With r²SCAN+rVV10, we obtain for the (11-20) surface of wurtsalt ZnZrN2 (P3m1) (9.8 Å film) a theoretical band gap of 2.51 eV.
With HSE06, we obtain for Si5Ge3Sn2 (No. 8) a theoretical band gap of 0.62 eV.
With r²SCAN+SOC, we obtain for a (0 0 1)-oriented Sr2Pb surface (No. 62) (10.1-Å-thick slab) (remark: doubtful: the gap is so narrow that the bands may be crossed or inverted) a theoretical band gap of 0.02 eV.
Calculations on a free-standing 2D crystal of SiTe (No. 164) (N = 4 layers) with rVV10 yield a theoretical band gap of 0.00 eV. Experimentally, bulk SiTe (amorphous) has an optical gap of 1.24 eV (mobility edge to mobility edge transition, pump-probe reflectivity).
With r²SCAN, we obtain for a (1 0 0)-oriented Au2Al surface (No. 62) (10.2-Å-thick slab) a theoretical band gap of 0.00 eV. Measurements on bulk Au2Al (phase not stated) find a band gap of 0 eV (metallic, no gap).
Calculations on a (0 1 0)-oriented ZnGePAs surface (No. 9) (7.8-Å-thick slab) with PBEsol yield a theoretical band gap of 0.52 eV.
Calculations on NbW2 (No. 11) with HSE06 yield a theoretical band gap of 0.00 eV.
With r²SCAN+SOC, we obtain for YS2 (C2/m) a theoretical band gap of 2.21 eV.
Calculations on a (0 1 0)-oriented Al2AsSb surface (No. 26) (21.7-Å-thick slab) with HISS yield a theoretical band gap of 1.57 eV.
With AM05, we obtain for SrCaCo4GaB3 (No. 5) a theoretical band gap of 0.00 eV.
With PBEsol, we obtain for a (110)-oriented slab of WTiO4 (thickness ≈ 7 Å, indexed as {100} in the underlying tetragonal cell) a theoretical band gap of 0.00 eV.
Calculations on the (100) surface of V4Fe4Ir5 (I4/m) (14.1 Å film) with PBEsol (remark: doubtful) yield a theoretical band gap of 0.00 eV.
With LDA, we obtain for Hf2ZnC (No. 166) a theoretical band gap of 0.00 eV.
Calculations on Sn3SiO8 (No. 143) with HSE06 yield a theoretical band gap of 4.24 eV.
Calculations on a (11-20)-oriented TaNb2VN4 surface (No. 156) (7.2-Å-thick slab) with PBEsol yield a theoretical band gap of 0.00 eV.
Calculations on Au8Cu6InGa (No. 65) with r²SCAN yield a theoretical band gap of 0.00 eV.